We ran DFT (r2SCAN) on tetragonal O$_{6}$PbSn$_{2}$Sr in I-42m (-1.5% biaxial strain in the (100) plane) and found that its volume per atom is 13.2 Å³/atom.